Simulation summary

Pd5TlSb3 [Cmcm], (130) surface by r²SCAN (remark: perhaps lowered by a distortion) => surface energy 0.68 J/m^2
tetragonal LiTi$_{7}$Al$_{24}$ [P4/mmm], (111) surface by r²SCAN => surface energy 1.49 J/m^2
orthorhombic V$_{5}$Si$_{4}$ [Pnma], (111) surface by r²SCAN => surface energy 2.14 J/m^2
rhombohedral SrSc$_{17}$B$_{36}$ [R$\bar{3}$m], (01$\bar{1}$2) surface by r²SCAN => surface energy 2.13 J/m^2